DFT results

Calculations on a (101)-oriented surface of HfCuGe<sub>2</sub> (space group P4/nmm, no. 129) (t<sub>film</sub> = 10.4 Å) with LDA (remark: doubtful: it includes the strain energy of another functional's geometry) yield a surface formation energy of 1.9 J/m².
With HSE06, we obtain for a (110)-oriented surface of Rh<sub>2</sub>NiAl (space group Fm-3m, no. 225) (t<sub>film</sub> = 6.2 Å) (remark: doubtful: it includes the strain energy of another functional's geometry) a surface formation energy of 1.9 J/m².
With LDA, we obtain for a (010)-oriented surface of GaAl<sub>2</sub>P<sub>3</sub> (space group Cmc2<sub>1</sub>, no. 36) (t<sub>film</sub> = 10.0 Å) (remark: doubtful: it includes the strain energy of another functional's geometry) a surface formation energy of 1.0 J/m².
With EAM (force field), we obtain for the (110) surface of Fe4Co3Pd (space group I41/amd) (6.1 Å film) a surface formation energy of 1.7 J/m².
Calculations on a (010)-oriented surface of AgCu<sub>5</sub> (space group Cmmm, no. 65) (t<sub>film</sub> = 16.4 Å) with SevenNet-l3i5 (machine-learned potential) yield a surface formation energy of 1.6 J/m².
With r2SCAN+rVV10, we obtain for a (110)-oriented surface of RuIr<sub>4</sub>Co<sub>3</sub> (space group P4/mmm, no. 123) (t<sub>film</sub> = 9.3 Å) (remark: doubtful: it includes the strain energy of another functional's geometry) a surface formation energy of 3.2 J/m².
With r²SCAN, we obtain for a (010)-oriented surface of ordered Mg<sub>0.5</sub>Hg<sub>0.5</sub>S (space group Cm, no. 8) (t<sub>film</sub> = 3.8 Å) a surface formation energy of 0.4 J/m².
With rev-vdW-DF2, we obtain for the (10-10) surface of VCu2 (space group P6/mmm) (17.9 Å film) (remark: doubtful: it includes the strain energy of another functional's geometry) a surface formation energy of 2.5 J/m².
Calculations on a (100)-oriented surface of Y<sub>2</sub>Ni<sub>2</sub>Ga (space group Immm, no. 71) (t<sub>film</sub> = 6.2 Å) with vdW-DF-cx (remark: doubtful: it includes the strain energy of another functional's geometry) yield a surface formation energy of 1.8 J/m².
Calculations on a (110)-oriented surface of Hf<sub>3</sub>Ru<sub>2</sub>Pd (space group P4/mmm, no. 123) (t<sub>film</sub> = 9.0 Å) with rev-vdW-DF2 (remark: doubtful: it includes the strain energy of another functional's geometry) yield a surface formation energy of 2.2 J/m².
With BEEF-vdW, we obtain for a (101)-oriented surface of IrNiSn<sub>4</sub> (space group P4/mmm, no. 123) (t<sub>film</sub> = 7.2 Å) (remark: doubtful: it includes the strain energy of another functional's geometry) a surface formation energy of 0.6 J/m².
Calculations on a (010)-oriented surface of SnO (space group P2<sub>1</sub>2<sub>1</sub>2<sub>1</sub>, no. 19) (t<sub>film</sub> = 10.9 Å) with PBEsol yield a surface formation energy of 0.5 J/m².
Calculations on the (11-20) surface of Ta3NbC2N2 (space group P-6m2) (4.5 Å film) with r²SCAN yield a surface formation energy of 3.0 J/m².
With r2SCAN+SOC, we obtain for the (010) surface of Ru3CuAl8 (space group Immm) (12.5 Å film) (remark: doubtful: it includes the strain energy of another functional's geometry) a surface formation energy of 1.7 J/m².
With HSE06, we obtain for the (010) surface of Fe3Si4 (space group C2/m) (7.2 Å film) (remark: doubtful: it includes the strain energy of another functional's geometry) a surface formation energy of 1.6 J/m².
Calculations on a (10-10)-oriented surface of SrMgGa<sub>4</sub> (space group P6/mmm, no. 191) (t<sub>film</sub> = 11.8 Å) with PBEsol yield a surface formation energy of 0.9 J/m².
With r2SCAN+D3(BJ)-ATM, we obtain for a (010)-oriented surface of Li<sub>2</sub>NbO<sub>3</sub> (space group C2/m, no. 12) (t<sub>film</sub> = 13.2 Å) a surface formation energy of 2.0 J/m².
With r²SCAN, we obtain for a (110)-oriented surface of CaScSe<sub>2</sub> (space group P4/mmm, no. 123) (t<sub>film</sub> = 8.4 Å) a surface formation energy of 0.4 J/m².
Calculations on the (110) surface of La2IrPd (space group P4/mmm) (5.0 Å film) with r²SCAN yield a surface formation energy of 0.7 J/m².
With rev-vdW-DF2, we obtain for the (110) surface of Mg4ScSe5 (space group I4/mmm) (10.8 Å film) (remark: doubtful: it includes the strain energy of another functional's geometry) a surface formation energy of 0.5 J/m².
With r2SCAN+SOC, we obtain for a (010)-oriented surface of LaY<sub>5</sub>As<sub>6</sub> (space group C2/m, no. 12) (t<sub>film</sub> = 12.3 Å) (remark: doubtful: it includes the strain energy of another functional's geometry) a surface formation energy of 1.5 J/m².
With r²SCAN, we obtain for a (100)-oriented surface of InGa<sub>4</sub>Al (space group C2/m, no. 12) (t<sub>film</sub> = 10.2 Å) (remark: doubtful: it includes the strain energy of another functional's geometry) a surface formation energy of 0.6 J/m².
Calculations on the Rb2WBr6(111) surface (space group #225) (d_slab = 17.9 Å) with PET-MAD-S 1.6 (machine-learned potential) yield a surface formation energy of 0.1 J/m².
Calculations on a (110)-oriented surface of AgAuSn (space group F-43m, no. 216) (t<sub>film</sub> = 6.8 Å) with r2SCAN+SOC (remark: doubtful: it includes the strain energy of another functional's geometry) yield a surface formation energy of 0.8 J/m².
With r2SCAN+SOC, we obtain for the (101) surface of Pt2Ag3 (space group I4/mmm) (8.3 Å film) (remark: doubtful: it includes the strain energy of another functional's geometry) a surface formation energy of 1.3 J/m².
Calculations on a (111)-oriented surface of Ca<sub>6</sub>Mg<sub>2</sub>O (space group Fm-3m, no. 225) (t<sub>film</sub> = 11.7 Å) with r²SCAN yield a surface formation energy of 0.6 J/m².
With PET-OMat-S (machine-learned potential), we obtain for a (11-20)-oriented surface of BeZn<sub>3</sub>Se<sub>4</sub> (space group R3m, no. 160) (t<sub>film</sub> = 9.7 Å) a surface formation energy of 0.3 J/m².
Calculations on the (11-20) surface of SrMgZn2 (space group R-3m) (6.9 Å film) with PBEsol yield a surface formation energy of 0.8 J/m².
Calculations on the (110) surface of Li2CaI4 (space group C2/m) (13.0 Å film) with PBEsol yield a surface formation energy of 0.2 J/m².
With r2SCAN+D3(BJ)-ATM, we obtain for the (100) surface of Rb2AgBiCl6 (space group I4/m) (7.3 Å film) a surface formation energy of 0.3 J/m².
Calculations on the (0001) surface of Cu3In (space group P63/mmc) (8.6 Å film) with HSE06 (remark: doubtful: it includes the strain energy of another functional's geometry) yield a surface formation energy of 1.0 J/m².
Calculations on a (010)-oriented surface of TiW<sub>3</sub> (space group Immm, no. 71) (t<sub>film</sub> = 6.6 Å) with r2SCAN+SOC yield a surface formation energy of 3.2 J/m².